Crystal, Space group, Functional, Electron effective mass [mₑ]
aluminum yttrium nitride Al₅YN₆, "P4/mmm, #123", BLYP, 0.18